{"formula": "SbOCl (antimony oxychloride)", "sg": "P4/nmm", "xc": "r2SCAN+D4", "median energy of the optical transitions [eV]": 6.011}
{"formula": "CoCu2I4", "sg": "Fmm2", "case": "(001) biaxial strain, ε = +2.25%", "xc": "r²SCAN", "remark": "doubtful: two programs disagree under PBEsol", "median energy of the optical transitions [eV]": 5.400}